Computed values

Crystal, Symmetry, Case, Theory, Remark, Result
"P42/nmc-phase ZrO2 with 3.12% Sr cation substitution, charge-compensated by vacancies on 1.56% of O sites, plus uncompensated vacancies on another 3.12% of O sites", -, "fully relaxed Zr31SrO61 supercell, one special quasi-random structure", DFT-LDA, not checked against measurements, mean optical dielectric constant 6.05
initial complex of SiHI2CH3 with Al(CH3)3 on the gas-phase ligand-exchange pathway to SiI2(CH3)2 + AlH(CH3)2, -, total electron spin 0, PW6B95-D3(BJ)//ωB97X-D3(BJ), not checked against measurements, ΔH(298 K) relative to separated reactants -31.0 kJ/mol
4H-SiC, -, "defect pair of a silicon-on-carbon antisite and a vanadium-for-silicon substitution, 4H polytype, charge +2, spin 1/2, on the hexagonal site of C and the hexagonal site of Si, about Cs symmetry, nucleus: C with 4 Si at 1.89 to 1.95 Å and 1 V at 2.14 Å, 2.14 Å from the atom with the most spin, mean of 2 alike", DD-PBE0 on HSE06 geometries, -, isotropic ¹³C hyperfine coupling constant -4.93 MHz; ¹³C anisotropic hyperfine parameter b (A∥ = a + 2b) 3.11 MHz; atomic spin population (Voronoi partitioning) 0.035 electrons
Ni_ad on the Se-terminated surface of free-standing monolayer MoSSe (Janus 2H), -, -, rev-vdW-DF2, -, ground-state charge for electron chemical potential at midgap 0.00 e
the reaction Mo(C6H6)2* → Mo(cyclo[CCHCHCHCHCH])(C6H6)* + H* on Si-terminated tetragonal MoSi2(112) precovered with 4.8 H per nm², -, 1.65 nm² cell, rev-vdW-DF2, this method missed its lab check on clean surfaces' barriers; the surface itself rearranges; any barrier to entering the layer is left out, ETS relative to the gas-phase reactant 0.11 eV
an O vacancy near the interface of Al2O3 on As-terminated In0.5Ga0.5As(001), -, "1.8 Å into the amorphous Al2O3 from interface 1, the upper As-terminated (001) face of In0.5Ga0.5As against Al2O3, at a site bonded to 4 Al", HSE06 hybrid DFT, one site in one model; the carrier is trapped on other atoms nearby; this method missed its lab check, defect effective U parameter centered on charge state 0 1.54 eV
low-cristobalite SiO2(101) (single-silanol coverage: 4.9 nm⁻²), -, "band of the Si-O stretch of OH bonded to Si (mixed with the motion of the slab's own bonds; bend of OH bonded to Si; the lower in wavenumber of 2 such; 2 modes per cell) at the reacting site after the step O-Hf(C5H5)2Cl* + H2O → O-Hf(C5H5)2(OH)* + HCl (earlier: HfCp2Cl2 binds at O-H and loses Cl as HCl), slab model with a cell area of 1.6 nm²", rev-vdW-DF2, the product may have lower forms, ⟨d⟩ of the stretching bonds 1.648 Å
RuAl(110) surface carrying 4.0 Cl atoms per nm² on its terrace, -, "etch step *RuCl3 + *Cl → RuCl4(g) (the Ru is an adatom, and takes Cl from the terrace), in-plane supercell area: 1.00 nm2", r2SCAN+rVV10, r2SCAN+rVV10's magnetism here may be an artefact, atomic charge of the reacting Al atom at the transition state from Bader analysis 2.05 e; atomic charge of the reacting Cl atom at the transition state from Bader analysis -0.56 e
SiH4(ads) → SiH3(ads) + H(ads) on acetylacetonate-covered Ru(10-15) (1.8 ligands/nm²), -, "1.69 nm² cell, acac: acetylacetonate", r2SCAN+rVV10//rev-vdW-DF2, the same calculation in rev-vdW-DF2 missed its lab check on clean surfaces' barriers, reverse activation barrier from the separately adsorbed products 0.30 eV; ETS relative to the gas-phase reactant -3.66 eV
anatase TiO2 with 2 Ga for Ti and 1 W for Ti in 16 formula units, -, "lowest arrangement found, stress-free", DFT (PBEsol), the same calculation in r2SCAN+rVV10 missed its lab check; these methods wrongly put other TiO2 phases below rutile, energy difference ΔE relative to the rutile structure -21.3 meV per formula unit
H interstitial in amorphous In-Ga-Zn-O (In:Ga:Zn = 3:2:1), -, "174-atom cell, configuration 3, Fermi energy at the conduction band edge, ½H2 reference", HISS, a learned potential made the glass; not checked against measurements; includes a lasting rearrangement of the glass, energy of formation at the most favourable site as a hydroxyl group with two neighbouring trapped electrons (charge -1) 0.19 eV
[Si(C9H6NO)(OH)4]⁻ dissolved in water, -, "trigonal bipyramidal, singlet, ligand bound by 1 phenolic O; ligand, in any protonation state: 8-hydroxyquinolinate", ωB97M-V/SMD//B3LYP-D4 with no outer waters, -, E_HOMO -7.724 eV; LUMO energy (may be a diffuse state) 0.576 eV; solvation energy ΔE_solv in implicit solvent -272.6 kJ/mol; dipole moment about the center of mass 10.34 D
"freestanding (001)-oriented HfO2 thin film 6 cation layers thick, cut from the ferroelectric orthorhombic Pca2_1 phase", -, "bulk P ∥ c, 2 H2O/face taken up in a 26 Å² cell, P+ and P− faces as cut", r2SCAN+rVV10, "not checked against measurements; the film left that phase as it relaxed, and what it became depends on the search", "cation interlayer distance d_1,2, counted from the positive polar face 2.765 Å; cation interlayer distance d_2,3, counted from the positive polar face 2.326 Å; cation interlayer distance d_3,4, counted from the positive polar face 2.807 Å; cation interlayer distance d_4,5, counted from the positive polar face 2.321 Å; cation interlayer distance d_5,6, counted from the positive polar face 2.777 Å"
the reaction Hf(CH3O)(MeCp)2N* + H* → Hf(MeCp)2N* + CH3OH* on Hf/N-terminated HfN(100), -, -, harmonic transition-state theory on rev-vdW-DF2, "this method missed its lab check on barriers; an adsorbate's ring lies on the surface, and has nearly left its metal; a much lower path may exist", "log10 kb (s⁻¹ per site, unit coverages) at 300 °C 1.6"
GaAs, -, "defect pair of a gallium-on-arsenic antisite and an arsenic vacancy, total magnetic moment 1 μB for q = 0 and 0 μB for q = -1, metastable configuration at q = -1", r2SCAN meta-GGA, "from an extrapolated curve; such barriers missed their lab check, and real ones can be far lower", classical hole capture barrier at charge -1 from the configuration coordinate diagram 0.11 eV
clean anatase TiO2(101) surface, -, "C atom (in C6H14N; bonded to 3 H and C; one of 4 alike) of the adsorbed product of the step SiH3* → SiH2* + H* (earlier: SiH3(NiPr2) dissociates at its bond to NiPr2), surface coverage 0.86 nm⁻²", PBEsol ΔSCF on r2SCAN+rVV10 geometries, not checked against measurements; the product may have lower forms, C 1s binding energy shift relative to C bonded to 3 H and C in gas-phase SiH3(NiPr2) -0.70 eV
ordered Hf0.5Zr0.5O2, #7, "defect pair of a gallium-for-hafnium substitution and an yttrium-for-zirconium substitution, polar orthorhombic phase, alternating Hf/Zr (001) layers, charge state 0", r2SCAN meta-GGA, -, QTAIM charge of a single O atom 1.2 Å away from the defect centre -1.35 e; QTAIM charge of a single O atom 1.5 Å away from the defect centre -0.77 e; QTAIM charge of a single O atom 2.0 Å away from the defect centre -0.71 e; mean Bader charge on 2 O atoms at 2.7 Å from the defect centre -1.33 e; QTAIM charge of a single O atom 2.8 Å away from the defect centre -1.33 e; QTAIM charge of a single O atom 3.0 Å away from the defect centre -1.36 e
reaction Zr(N(CH3)2)3(Cp)* + H* → Zr(N(CH3)2)2(Cp)* + HN(CH3)2* on Si-terminated ZrSi2(021) (axes c < a < b), -, -, rev-vdW-DF2, this method puts whole depositions too far uphill, energy of reaction with all species adsorbed separately -1.15 eV
F diffusion into the Si-terminated PtSi(011) surface, -, "lattice setting b < a < c, most weakly held atom of the F overlayer at 10.1 × 10¹⁴ atoms/cm² (8 per cell), the remaining atoms left on the surface, initial state the most stable surface site, final state the most stable site at depth ≤ 2.37 Å", RPBE + harmonic transition-state theory on rescaled rev-vdW-DF2 geometries and vibrations, "not checked against measurements; the layer reconstructs the surface, and other reconstructions may be lower; metastable, as a structure with a displaced host atom lies lower; the saddle leads to a state with a displaced host atom; the saddle leads to a state with another adatom moved", log₁₀ rate constant (s⁻¹) at 200 °C -22.0; log₁₀ rate constant (s⁻¹) at 300 °C -15.8; log₁₀ rate constant (s⁻¹) at 400 °C -11.5
a single Y adatom on monolayer 1T-SnS2, -, -, transition-state theory on PBEsol, "the same calculation in r2SCAN+rVV10 missed its lab check on barriers; the prefactor is assumed, and may be tenfold off", k_hop per path along the easiest direction (T = 25 °C) 2.1e-05 s⁻¹; k_hop per path along the easiest direction (T = 100 °C) 0.087 s⁻¹; k_hop per path along the easiest direction (T = 250 °C) 1200 s⁻¹; k_hop per path along the easiest direction (T = 400 °C) 260000 s⁻¹
interstitial O near the interface of amorphous La2O3 on amorphous SiO2, -, "2.0 Å into the amorphous SiO2 from interface 1, bonded to 1 La + 1 O + 1 Si at charge 0, bonded to 2 Si at charge -2", r2SCAN meta-GGA, one site in one model; a metastable level in HSE06; the defect moves or rebonds away from this site; not converged with the cell's size; its depth differs with its charge; the same calculation in HSE06 missed its lab check, "ε(0/-1) − E_VBM, a-La2O3 1.03 eV"
Rh segregated to the coincidence interface between Mo(001) and TiN(001), -, "substituting for Mo 3.1 Å from the interface plane, one solute atom per 0.79 nm², matched at 8:9 surface cells, rotated by 45°, TiN strained by -0.7% and -0.7%", r2SCAN meta-GGA, "not checked against measurements; an idealized interface, with no sites tried inside the TiN", "ΔE_seg (bulk Mo substitutional reference, negative = exothermic segregation) -1.32 eV"
clean Si(001)-(2×1) surface, -, "band of the Ge-H stretch of GeH2 bonded to Ge (the lower in wavenumber of 2 such; one mode per cell) at the reacting site after the step Ge2H6(g) → Ge2H5* + H* (at the two atoms of one dimer (bare Si and bare Ge)), slab model with a cell area of 2.4 nm²", r2SCAN+rVV10, the product may have lower forms, ⟨d⟩ of the stretching bonds 1.533 Å; axial component of the bond's Cartesian interatomic force constant 15.6 eV/Å²
borosilicate glass with four B to 15 Si (modelled as Si30B8O72), -, "reaction B-O + H2 → B-H + H-O of one molecule with one B-O bond, at one 1.36 Å bond picked as typical, with the attacked B bonded to 3 O, and the leaving O to 1 B and 1 Si at an angle of 149° to the bond", transition-state theory on r2SCAN+rVV10, not checked against measurements; the glass is a bond-switching model; may be several orders of magnitude too high; no tunnelling or back reaction, "log10(k/s⁻¹) at 25 °C, with the molecule already next to the bond -26.4; log10(r/s⁻¹) for the per-bond rate r at 25 °C and an equilibrium gas pressure of 1 bar -29.0"